First-principles data

| Crystal | Method | Remark | Theoretical Tauc gap [eV] | Refractive index at 633 nm |
|---|---|---|---|---|
| a-Si<sub>0.65</sub>Sr<sub>0.16</sub>Ge<sub>0.1</sub>Mg<sub>0.09</sub>O<sub>1.75</sub> | r2SCAN with HSE06's shift | a learned potential made the glass | 5.80 | 1.566 |